We ran BEEF-vdW on neutral antisite Cu on the Ti sublattice in Al6CuTi in Cmmm (pure-element reservoirs, 32-atom supercell) (remark: doubtful: it includes the strain energy of another functional's geometry) and found that its formation enthalpy is 1.60 eV.